Cr at a Σ3(110) twist GB in bcc Mo, area per solute atom of 0.84 nm²; DFT-PBEsol (remark: the same calculation in r2SCAN missed its lab check); segregation energy at the most stable site, relative to a substitutional site in bulk Mo (negative = favorable segregation): -0.05 eV
Ga segregant at the N-terminated Mo(110)/TiN(111) coincidence interface, Γ = 1/0.98 atoms/nm², 14:13 interface supercell, twisted by 0.8°, TiN lattice strained 0.2% and -2.7%; DFT-r2SCAN (remark: not checked against measurements; an idealized interface, with no sites tried inside the TiN); segregation energy at the most stable site, relative to a substitutional site in bulk Mo (negative = favorable segregation): -0.27 eV